Simulation summary

Compound  Space group  Case  Method  Remark  Result
α-Al$_{2}$O$_{3}$  R-3c, no. 167  substitutional Si impurity at the Al site (Si$_{\mathrm{Al}}$), lowest-energy structure taken separately for each charge  hybrid DFT (HSE06)  not checked against measurements  transition level above valence band (+1/-1) 7.07 eV; pressure coefficient of the transition level's height above the valence band (+1/-1) 37 meV/GPa; pressure coefficient of the transition level's depth below the conduction band (+1/-1) 14 meV/GPa
the gas-phase reaction TaCl5 + HF → TaFCl4 + HCl  -  -  transition-state theory on ωB97M-V//PBE0-D3(BJ)  not checked against measurements; the reactants first form a complex; the barrier from the reactants' complex may be much higher  log10 of the rate per molecule in s⁻¹ under 100 Pa of the co-reactant (200 °C) 3.5; log10 of the rate per molecule in s⁻¹ under 100 Pa of the co-reactant (300 °C) 3.4; log10 of the rate per molecule in s⁻¹ under 100 Pa of the co-reactant (400 °C) 3.4